DFT results

BiCs2I6In (R-3, No. 148), Sb-on-Bi substitution (SbBi), 1 of 4 replaced by PET-OMat-S (machine-learned potential) => substitution energy E_sub 0.35 eV
In2S3Sb2Te3 (R3m, No. 160), Br-on-S substitution (BrS) (site 3 of 3), 1 of 12 replaced by optB88-vdW (remark: doubtful: it includes the strain energy of another functional's geometry) => substitution energy E_sub -0.19 eV